Li3VTe4 in P-43m by PET-MAD-S 1.6 (machine-learned potential) (remark: without LO-TO splitting) => ω_max(Γ) 368 1/cm
ZnLiPd4Ca4 in C2/m by PET-OMat-S (machine-learned potential) (remark: without LO-TO splitting) => ω_max(Γ) 368 1/cm
1T-titanium(IV) telluride, +1.5% [1-100]/[11-20] shear strain by LDA (remark: without LO-TO splitting) => ω_max(Γ) 278 1/cm
Ca3AsIBr2 in P4/mmm by r2SCAN (remark: without LO-TO splitting) => ω_max(Γ) 209 1/cm
Cr2Ta in Fd-3m by GAM (remark: without LO-TO splitting) => ω_max(Γ) 436 1/cm
VGeAs in I4mm, constrained to the NbGeAs lattice by PBEsol (remark: without LO-TO splitting) => ω_max(Γ) 214 1/cm
Ti2Ni in I4/mmm by LDA (remark: without LO-TO splitting) => ω_max(Γ) 336 1/cm
hcp elemental ruthenium, [11-20] axis strained uniaxially by -3% by EAM (force field) (remark: without LO-TO splitting) => ω_max(Γ) 325 1/cm
ordered Mg0.2Cd0.8Se in R3m by r2SCAN (remark: without LO-TO splitting) => ω_max(Γ) 301 1/cm
HgAg4 in Immm by PBEsol (remark: without LO-TO splitting) => ω_max(Γ) 156 1/cm
Ba2ZnTeO6 in Fm-3m by PET-OMAD-S (machine-learned potential) (remark: without LO-TO splitting) => ω_max(Γ) 663 1/cm
PdIrSi in F-43m by SOGGA (remark: without LO-TO splitting) => ω_max(Γ) 379 1/cm
CoIrV in P6_3/mmc, +1.5% equibiaxial strain in (0001), other strain components zero by MACE-MPA-0 (machine-learned potential) (remark: without LO-TO splitting) => ω_max(Γ) 196 1/cm
Cs2OsO2F4 in C2/m, +1.2% uniaxial strain along [001] by PBEsol (remark: without LO-TO splitting) => ω_max(Γ) 927 1/cm
Ti2IrNiCu2Al2 in P-4m2 by PET-OMat-S (machine-learned potential) (remark: without LO-TO splitting) => ω_max(Γ) 331 1/cm
TiRuRhGe in F-43m by vdW-DF2 (remark: without LO-TO splitting) => ω_max(Γ) 191 1/cm